When Zr5Ta3Co2Ni2 (Cm) is calculated with SOGGA11 (remark: doubtful: it includes the strain energy of another functional's geometry), the mixing energy relative to Ta4CoNi and Zr4CoNi in the Cmme structure is 29.96 meV/atom.